## Fe2WO6 (iron tungsten oxide) [No. 136]
r²SCAN+U, with HSE06's ε∞ results
top of the phonon spectrum at Γ with the LO–TO correction applied: 851 cm^-1
birefringence Δn at zero frequency: 0.32